Simulation summary

| crystal | space group | case | functional | remark | result |
|---|---|---|---|---|---|
| trigonal MoTa<sub>5</sub> | P-3m1, No. 164 | (10-10)-oriented surface, film thickness 8.0 Å | PBEsol+DMFT | - | calculated energy gap 0.00 eV |
| rock-salt titanium carbide | Fm-3m, No. 225 | rhenium atom occupying a titanium lattice site, 6.25% Re doping | HSE06 | - | electronic density of states near the Fermi level (within about 0.4 eV) 0.207 states/eV per atom |
| cubic La<sub>3</sub>Se<sub>4</sub> | I-43d, No. 220 | phosphorus atom occupying a selenium lattice site, 6.25% P doping | r2SCAN | - | cell length a 9.100 Å; mean dopant-site bond length (CN = 9) 3.188 Å; relative variation of the volume per atom -0.153 % |
| cubic Cu<sub>4</sub>IrNb | F-43m, No. 216 | palladium atom occupying a copper lattice site, on 1 of 16 sublattice sites | r2SCAN | - | cell length a 6.751 Å; mean dopant-site bond length (CN = 6) 2.439 Å; relative variation of the volume per atom 1.500 % |
| orthorhombic CrLaS<sub>3</sub> | Pnma, No. 62 | (010)-oriented surface, film thickness 7.5 Å | r²SCAN+rVV10 | - | highest spin magnetic moment among all atomic sites 2.821 μB |
| orthorhombic Al<sub>2</sub>CuNi<sub>2</sub>Ti | Amm2, No. 38 | - | HISS | - | electronic density of states near the Fermi level (within about 0.2 eV) 0.439 states/eV per atom |
| Ag3Al7 | C2/m | (110) surface, 8.7 Å film | vdW-DF-C09 | - | work function 4.00 eV |
| cubic Ni<sub>4</sub>PdW | F-43m, No. 216 | - | rVV10 | - | electronic density of states near the Fermi level (within about 0.4 eV) 0.904 states/eV per atom |
| tetragonal Ga<sub>3</sub>In<sub>5</sub>Te<sub>8</sub> | I4/mmm, No. 139 | neutral antisite gallium on the tellurium sublattice (next to 1 Ga and 5 In), calculated in a cell of 32 atoms | OFR2 | - | electronic density of states near the Fermi level (within about 0.4 eV) 0.387 states/eV per atom |
| tetragonal SSe<sub>4</sub>Sr<sub>5</sub> | I4/mmm, No. 139 | (100)-oriented surface, film thickness 6.5 Å | PBEsol | - | γ<sub>surf</sub> 0.86 J/m2 |
| I<sub>2</sub>S<sub>2</sub>Zr | - | tellurium atom occupying a sulfur lattice site (site 2 of 2) in a sheet, on 1 of 12 sublattice sites | r2SCAN | - | EA 4.59 eV |
| trigonal Co<sub>2</sub>Ga<sub>3</sub>Ni | P-3m1, No. 164 | - | HSE06 | doubtful: it includes the strain energy of another functional's geometry | E<sub>f</sub> -0.31 eV atom⁻¹ |
| Ir2Co8NiPt | C2 | - | PBEsol | - | E<sub>f</sub> 0.03 eV atom⁻¹ |
| monoclinic S<sub>3</sub>SeZr<sub>2</sub> | C2/m, No. 12 | tellurium atom occupying a selenium lattice site, on 1 of 6 sublattice sites | HSE06+D3(BJ) | - | calculated largest eigenvalue gap in the neighborhood of the Fermi level 0.848 eV; calculated energy of the lowest unoccupied state relative to the highest occupied state 0.848 eV |
| antiferrodistortive strontium titanate | - | yttrium atom occupying a titanium lattice site, on 1 of 8 sublattice sites | r2SCAN | doubtful: the moment doesn't fit the electron count, so bands are partly filled on this k-mesh | total magnetization of the cell 0.820 μB; highest spin magnetic moment among all atomic sites 0.048 μB |
| Nb2Ru | P-3m1 | (11-20) surface, 9.0 Å film | WC | - | electronic density of states near the Fermi level (within about 0.2 eV) 0.911 states/eV per atom |
| tetragonal TiV | P4/nmm, No. 129 | zirconium atom occupying a titanium lattice site, on 1 of 16 sublattice sites | r2SCAN | - | cell length a 3.074 Å; unit cell dimension c 6.527 Å; mean dopant-site bond length (CN = 13) 2.959 Å; relative variation of the volume per atom 1.080 % |
| tetragonal B<sub>2</sub>Mo<sub>3</sub> | P4/mbm, No. 127 | rhodium atom occupying a molybdenum lattice site (6-fold site), on 1 of 18 sublattice sites | r2SCAN | - | cell length a 6.020 Å; unit cell dimension c 3.133 Å; mean dopant-site bond length (CN = 6) 2.358 Å; relative variation of the volume per atom -0.047 % |
| rhombohedral I<sub>2</sub>KTl | R-3m, No. 166 | (11-20)-oriented surface, film thickness 12.3 Å | mTASK | - | E<sub>vac</sub> − E<sub>VBM</sub> 5.45 eV |
| monoclinic Ca<sub>2</sub>MnO<sub>7</sub>V | Cm, No. 8 | neutral oxygen vacancy defect (site 4 of 5), calculated in a cell of 33 atoms | HSE06 | - | avg. 1NN radial relaxation around the defect (+ outward, − inward) -0.171 Å; largest displacement magnitude among host-lattice atoms 2.663 Å |
| cubic Br<sub>6</sub>Cs<sub>2</sub>HgSn | Fm-3m, No. 225 | indium atom occupying a tin lattice site, on 1 of 4 sublattice sites | MACE-MPA-0 (machine-learned potential) | - | substitution energy E<sub>sub</sub> -0.34 eV |
| orthorhombic Mg<sub>3</sub>ScZr<sub>3</sub> | Cmcm, No. 63 | - | PET-MAD-S 1.6 (machine-learned potential) | - | volume per atom 23.3 Å^3/atom |
| Co4Rh2Ni5 | P1 | - | HSE06 | - | electronic density of states near the Fermi level (within about 0.4 eV) 0.309 states/eV per atom; spin polarization ratio near the Fermi energy -30.57 %; highest spin magnetic moment among all atomic sites 2.221 μB |
| orthorhombic AsRhS | Pmn2<sub>1</sub>, No. 31 | (100)-oriented surface, film thickness 9.1 Å | PBEsol | - | work function 5.05 eV |
| orthorhombic NiScSn | Pnma, No. 62 | (100)-oriented surface, film thickness 6.6 Å | r2SCAN | - | average nearest-neighbor distance 2.541 Å; slab thickness d between the centres of the outermost atoms 6.308 Å; shortest interatomic distance 2.488 Å |
| trigonal N<sub>6</sub>TiZr<sub>5</sub> | P-3m1, No. 164 | neutral antisite titanium on the zirconium sublattice (site 1 of 3), calculated in a cell of 36 atoms | r²SCAN+D3(BJ)-ATM | - | electronic density of states near the Fermi level (within about 0.4 eV) 0.349 states/eV per atom |
| trigonal SSe<sub>3</sub>Zn<sub>4</sub> | P3m1, No. 156 | - | HSE06 | - | calculated energy gap 2.45 eV |
| orthorhombic disilicon dinitride oxide (Si<sub>2</sub>N<sub>2</sub>O) | Cmc2<sub>1</sub>, No. 36 | indium atom occupying a silicon lattice site, on 1 of 16 sublattice sites | TPSS | doubtful: it includes the strain energy of another functional's geometry | substitution energy E<sub>sub</sub> 6.29 eV |
| monoclinic AlCrSe<sub>3</sub> | P2<sub>1</sub>/m, No. 11 | - | r²SCAN+rVV10 | - | volume per atom 23.5 Å^3/atom |
| trigonal Pt<sub>4</sub>Se<sub>10</sub>Ti | P-3m1, No. 164 | gallium atom occupying a platinum lattice site (site 1 of 2), on 1 of 12 sublattice sites | rVV10 | - | substitution energy E<sub>sub</sub> -0.20 eV |
| ZrPt5As | P4/mmm | - | r²SCAN+D3(BJ) | - | electronic density of states near the Fermi level (within about 0.4 eV) 0.392 states/eV per atom |
| cubic CoGaMnRu | F-43m, No. 216 | - | PET-OMat-S (machine-learned potential) | - | volume per atom 12.6 Å^3/atom |